formula, symmetry, case, method, remark, static dielectric constant, observed
Na2CaCl4, "C2/m, monoclinic", -, r2SCAN, -, 5.6, -
Rb3ClI2, "P-3m1, trigonal", -, PBEsol, -, 5.5, -
LiAgB2S4, "I-4, tetragonal", -, PBEsol, -, 8.9, -
SrBiS2Cl, "C2/m, monoclinic", on the lattice of CaBiS2Cl, PBEsol, -, 19.3, -
BaY2O4, Fd-3m, -, r2SCAN, -, 14.8, -
Ba2BeN2, "I4/mmm, tetragonal", -0.75% uniaxial strain along [100], PBEsol+D3(BJ), doubtful, 37.8, -
Rb2K2SeS, Pmn21, +1% biaxial strain in the (010) plane, r2SCAN, -, 8.2, -
AlNbO4, "P2/c, monoclinic", +1% biaxial strain in the (100) plane, r2SCAN, -, 23.3, "unstrained AlNbO4 (C2/m): static permittivity 12 (ceramic, at microwave frequency)"
Sn4RuP4, "P1, triclinic", -, PBEsol, doubtful, 26.1, -
Zn2SnGeN4, "I-4, tetragonal", -, PBEsol, doubtful, 12.4, -
KSr2O6I, "R-3, rhombohedral", -, PBEsol, -, 10.2, -
Ga2Te3, "I41md, tetragonal", "+1.5% biaxial strain in the (001) plane, other dimensions held", r2SCAN, -, 9.2, -
Ac2NSeI, C2/m, -, r2SCAN, -, 13.5, -
Sr2AlVO6, "Fm-3m, cubic", -, PBEsol, -, 39.0, -
Cs2CdCl2Br2, "I4/mmm, tetragonal", -, r2SCAN, -, 7.0, -
Cs2RbGaF6, "Fm-3m, cubic", -, r2SCAN, -, 7.7, -
PbZn3Se2Te2, "Amm2, orthorhombic", -, PBEsol, doubtful, 17.9, -
RbInO2, "R-3m, rhombohedral", on the lattice of KInO2, r²SCAN+D4, -, 9.1, -
ZnSe, "R3m, rhombohedral", on the lattice of ZnS, r2SCAN, -, 7.9, "unstrained ZnSe (zincblende, F-43m): static permittivity 9.2"
pyrite-type CdO2, -, -1.2% biaxial strain in the (110) plane, PBEsol, -, 10.1, -
Rb4I3BrF4, Amm2, -, r2SCAN, -, 8.4, -
LaYO2H2, "P-4m2, tetragonal", -, PBEsol, -, 16.9, -
MgCdZnS3, "R3m, rhombohedral", -2% uniaxial strain along [11-20], r2SCAN, -, 8.0, -
2H-YCuO2, P63/mmc, +2.4% shear strain between [11-20] and [1-100], PBEsol, -, 11.1, -
2H-SiC, -, +0.8% biaxial strain in the (11-20) plane, r2SCAN, -, 10.1, unstrained SiC (phase not stated): static permittivity 10.4 (microwave frequency)
MgCd2Zn2Te5, "I-4m2, tetragonal", -, PBEsol, doubtful, 10.9, -
SrMgO2, "P4/nmm, tetragonal", -, PBEsol, -, 23.0, -
orthorhombic LaGaO3, -, +1.5% biaxial strain in the (001) plane, r²SCAN+D4, -, 27.5, "unstrained LaGaO3 (orthorhombic, Pnma): static permittivity 25 (at 1 MHz)"
MgCd3Te2SSe, Pm, -, PBEsol, doubtful, 10.1, -
CsK4CuO2Se, "P4/mmm, tetragonal", +0.75% uniaxial strain along [001], r2SCAN, -, 8.2, -
Al3BP3Sb, Amm2, -, PBEsol, doubtful, 11.7, -
BaP2B2O7, "R-3m, rhombohedral", -, PBEsol, -, 9.4, -